Computed values

Q: What does HSE give for one water molecule incorporated either molecularly or dissociatively (two OH) in amorphous InGaO of composition In:Ga = 1:5 (averaged over void-adjacent sites) (remark: a learned potential made the glass; not checked against measurements, and a related check on crystals missed)?
A: The relative energy of the two-OH form (intact molecule taken as zero) is -0.38 eV.